Task: estimate the r2SCAN-D4/SMD//B3LYP-D4 result for the aqueous reaction HCl + GeCl(OH)2(OGeH3) → GeH3(OH) + GeCl2(OH)2 (undissociated molecules at 1 mol/L in pure water, no explicit solvent) (remark: checked against only a few measurements).
Answer: change in Gibbs energy on reaction at 25 °C -27.3 kJ/mol